Computed values

Calculations on an O atom (bonded to 1 Ga and 2 Zn; 3.77 Å from the defect) at an O vacancy (charge 0; the missing O was bonded to 3 In; nearest metals In at 1.7 Å, In at 1.9 Å, In at 2.0 Å, Zn at 3.1 Å and Zn at 3.4 Å) in low-density amorphous structure of InGaZnO₄ at 4.75 grams per cubic centimetre with r2SCAN (remark: such values missed their lab check; a learned potential made the glass; the sign means little, as η is near 1) yield a C_Q(¹⁷O) of 4.50 MHz and an electric field gradient asymmetry parameter of 0.93.

With HSE06 on r2SCAN geometries, we obtain for an O atom (bonded to 1 In, 1 Ga and 1 Zn; 3.28 Å from the defect) at an O vacancy (charge 0; the missing O was bonded to 2 In and 2 Zn; nearest metals In at 1.6 Å, Zn at 1.8 Å, Zn at 2.1 Å, In at 2.3 Å and Ga at 3.7 Å) in a-InGaZnO (In:Ga:Zn = 5:1:6) (remark: such values missed their lab check; a learned potential made the glass) a C_Q(¹⁷O) of 6.39 MHz.